DFT results

formula & space group & case & expt. & theory & result \\
\hline
TcV$_{3}$B$_{4}$ & Pmm2 & - & - & r2SCAN & mass density 6.67 g/cm³; energy relative to competing phases -3 meV atom⁻¹; E$_{coh}$ 6.43 eV per atom; density of states at the Fermi level 0.44 per eV per atom \\
rock-salt YN & Fm-3m & - & density 5.9 g/cm³, cohesive energy 1197 kJ/mol (heats of formation) & r2SCAN & mass density 5.83 g/cm³; energy relative to competing phases -334 meV atom⁻¹; E$_{coh}$ 6.41 eV per atom \\
ZrIrCu & Imma & - & - & r2SCAN & mass density 12.25 g/cm³; energy relative to competing phases 94 meV atom⁻¹; E$_{coh}$ 6.12 eV per atom; density of states at the Fermi level 0.55 per eV per atom \\
HfZr$_5$C$_5$ & Cm & - & - & r2SCAN & mass density 7.37 g/cm³; energy relative to competing phases 1 meV atom⁻¹; E$_{coh}$ 7.61 eV per atom; density of states at the Fermi level 0.23 per eV per atom \\
Fe3(PO4)2(OH)3 & Pbcn & - & density 3.35 g/cm³ (kryzhanovskite, calculated from X-ray cell) & r²SCAN+U & mass density 3.62 g/cm³; energy relative to competing phases 28 meV atom⁻¹ \\
Ti3SiN & Cmcm & - & - & r2SCAN & mass density 4.74 g/cm³; E$_{coh}$ 5.99 eV per atom; density of states at the Fermi level 0.462 per eV per atom \\
Cd4GeSe6 & Cc & - & density 5.57 g/cm³ (monoclinic, directly measured density) & r²SCAN+rVV10 & mass density 5.69 g/cm³; energy relative to competing phases 1 meV atom⁻¹; E$_{coh}$ 2.93 eV per atom \\
Bi$_2$Sb$_2$S$_3$ & R$\bar{3}$m & no spin & - & r²SCAN+D4 & mass density 6.42 g/cm³; density of states at the Fermi level 0.027 per eV per atom \\
FeIn(BO$_3$)$_2$ & R$\bar{3}$ & - & - & r2SCAN & mass density 4.93 g/cm³; energy relative to competing phases 6 meV atom⁻¹; E$_{coh}$ 5.82 eV per atom \\
Zr$_5$Te$_4$ & I4/m & - & - & r2SCAN & mass density 7.01 g/cm³; energy relative to competing phases -21 meV atom⁻¹; E$_{coh}$ 5.13 eV per atom; density of states at the Fermi level 0.62 per eV per atom \\
CaIn$_2$P$_2$ & P6$_3$/mmc & - & - & r²SCAN+rVV10 & mass density 4.49 g/cm³; energy relative to competing phases -68 meV atom⁻¹; E$_{coh}$ 3.69 eV per atom \\
TiCu$_3$Al$_2$ & P$\bar{3}$m1 & - & - & r2SCAN & mass density 6.04 g/cm³; energy relative to competing phases 55 meV atom⁻¹; E$_{coh}$ 4.19 eV per atom; density of states at the Fermi level 0.57 per eV per atom \\